{"compound": "Si at the Σ5 (210)[001] symmetric tilt grain boundary in fcc Rh", "system": "one solute atom per 0.81 nm²", "method": "r2SCAN meta-GGA", "remark": "this method missed its lab check", "segregation energy from a substitutional site in bulk Rh (negative if bound) (most stable site) [eV]": -0.92}
{"compound": "Ti at the coincidence interface of Rh(111) with Al-terminated α-Al2O3(0001)", "system": "substituting for Rh 3.2 Å from the interface plane, one solute atom per 0.75 nm², matched at 3:1 surface cells, rotated by 30°, Al2O3 strained by -2.2% and -2.2%", "method": "r2SCAN meta-GGA", "remark": "not checked against measurements; an idealized interface, with no sites tried inside the Al2O3; the cell's two interfaces act on each other across the thin layer; the host has moments that may be an artifact", "segregation energy from a substitutional site in bulk Rh (negative if bound) [eV]": -0.39}
{"compound": "tin at the coincidence-lattice interface of rhodium (111) with the oxygen-terminated (0001) face of α-quartz SiO2", "system": "substitution at the most open Rh site, coverage one solute per 0.81 nm², 13 and 4 surface cells matched, relative rotation 13.9°, SiO2 strained -1.5% and -1.5%", "method": "r2SCAN meta-GGA", "remark": "not checked against measurements; an idealized interface, with no sites tried inside the SiO2", "segregation energy from a substitutional site in bulk Rh (negative if bound) [eV]": -0.85}
{"compound": "Cl at the coincidence interface of Rh(111) with Ta-terminated WC-type TaN(0001)", "system": "one solute atom per 1.00 nm², matched at 16:13 surface cells, rotated by 13.9°, TaN strained by 1.5% and 1.5%", "method": "RPBE", "remark": "not checked against measurements; an idealized interface, with no sites tried inside the TaN", "segregation energy from a substitutional site in bulk Rh (negative if bound) (most stable site) [eV]": -0.64}